First-principles data

At the r²SCAN+SOC level, intermetallic BaLa2Cu [P4mm] (keeping the BaLa2Ag lattice) shows a calculated bandgap energy of 0.00 eV.

At the HSE06 hybrid DFT level, ordered YAgSe1.5S0.5 [Cm] shows a calculated bandgap energy of 2.71 eV.

At the HSE06 hybrid DFT level, rock-salt InSe [Fm-3m] shows a calculated bandgap energy of 0.00 eV. In experiments on InSe (phase not stated), the band gap is 1.32 eV (0 K).

According to HSE06 hybrid DFT, Mg2SnSe4 [I-42m] (on the lattice of Mg2GeSe4) has a calculated bandgap energy of 2.73 eV.